With DFT-PBEsol, we obtain for Ag1 Ga2 In1 S4 in I4/m an energy of mixing from InGaS2 and AgGaS2 in the I4/mcm structure of 11.17 meV/atom.